Within DFT (PBEsol), Li3BiS4 (I-42m) (remark: doubtful) is found to have a me* of 0.68 m0.
Within HISS, Ga2 In3 P2 Sb3 (C2) is found to have a me* of 0.07 m0.
the Li-Ti-Pt-In compound LiTiPtIn (F-43m) was studied in r2SCAN meta-GGA (remark: doubtful: two programs disagree under PBEsol), where its me* equals 3.12 m0.
Cd4Pb2SSe5 (P3m1) was studied in r2SCAN meta-GGA, where its me* equals 0.23 m0.
Al4 As2 P1 Sb1 (R3m) was studied in DFT-LDA, where its me* equals 0.33 m0.
Sc2AlInO6 (P21/c) was studied in r2SCAN meta-GGA, where its me* equals 0.68 m0.
GaBr2I (P-1) was studied in rVV10, where its me* equals 0.87 m0.
Within r2SCAN-L, AlB4N5 (R3m) is found to have a me* of 0.51 m0.
Within DFT-LDA, Br2 I2 La3 O4 Y1 (I4mm) is found to have a me* of 0.74 m0.
As1 Br2 Cd2 S4 Sb1 (Cm) was studied in DFT (PBEsol) (remark: doubtful), where its me* equals 0.42 m0.
B1 Bi1 Ca3 O3 (P6_3/mmc) was studied in r2SCAN+D4, where its me* equals 0.69 m0.
potassium rubidium thallium oxide (KRbTl2O2) (Cm) was studied in EV93, where its me* equals 0.44 m0.